DFT results

Hf4ZrC4 (space group C2/m) was studied in r²SCAN, harmonic, where its softest optical mode frequency at the Γ point (r2SCAN, negative for an unstable mode) equals 122 cm-1, its r2SCAN maximum zone-center phonon frequency without the nonanalytic correction equals 658 cm-1, its r2SCAN minimum phonon frequency ω_min over cell-doubling modes (< 0 if imaginary) equals 69 cm-1, its largest-magnitude imaginary frequency in the r2SCAN phonon spectrum (shown as negative, 0 if none) equals 0 cm-1, its maximum phonon frequency (r2SCAN) equals 658 cm-1 and its mean vibrational frequency from the r²SCAN functional equals 340 cm-1.
Sr5Ta2O10 (space group Cmc21) was studied in r²SCANh, of the electrons alone, at long wavelengths, where its optical birefringence equals 0.048 and its refractive index equals 1.864.
Within DFT-r2SCAN, low-temperature phase MnBi (space group P63/mmc) is found to have a maximum atomic magnetic moment μ_max of 4.13 μB, a volume magnetization μ0M of 0.95 T, an absolute DOS spin polarization at EF of 24 % and an energy by which FM order is favored over the best competing order of 98 meV per magnetic atom. Experiment gives it an ordered moment of 3.8 μB (NiAs type, powder, for Mn, 293 K, magnetic form factor extrapolated to zero scattering vector, neutron diffraction) and a saturation magnetisation of 0.779 T (hexagonal).
Within DFT-r2SCAN, CoPd2Te2 (space group Ibam) is found to have an E_f of -0.23 eV per atom.
Sc5ZrN4 (space group C2/m) was studied in r²SCAN with the coupling to phonons, where its r2SCAN electronic specific heat coefficient γ, including any spin-orbit correction equals 8.13 mJ/(mol K²).
Within DFT-r2SCAN, the (103) facet of Li3Pd4Sb (space group I4/mmm) is found to have a surface energy per unit area of 1.07 J m⁻².
The (012) facet of ordered Hf0.125Zr0.875 (space group Immm) was studied in DFT-r2SCAN, where its surface energy per unit area equals 1.80 J m⁻².
Lu6CoBi2 (space group P-62m) was studied in DFT-PBEsol, where its total magnetic moment per atom equals 0.00 μB/atom.